First-principles data

tetragonal BePd2(103) slab (space group I4/mmm), Pd termination above Be | DFT-r2SCAN | average surface stress (fxx + fyy)/2 (positive in tension) 2.0 N/m
HfSe (space group P-6m2), (0001) surface, ending in half a plane of Se over Hf | DFT-r2SCAN | average surface stress (fxx + fyy)/2 (positive in tension) 2.6 N/m